Computed values

detailed balance with unit sticking on RPBE//rev-vdW-DF2 predicts that Pt(111) with adsorbed Pt(CH2CHCH2)2 (remark: the same calculation in rev-vdW-DF2 missed its lab check on binding energies) has a log10 of the desorption rate constant in s⁻¹ at 200 °C of 6.5, a log10 of the desorption rate constant in s⁻¹ at 300 °C of 8.6 and a log10 of the desorption rate constant in s⁻¹ at 400 °C of 10.1.

ωB97M-V//ωB97X-D3(BJ) gives gaseous VCl3(NHtBu) (name: (tert-butylamido)trichlorovanadium) (remark: the ion is at best metastable) a change in cation energy upon geometry optimization from the neutral structure of -0.29 eV.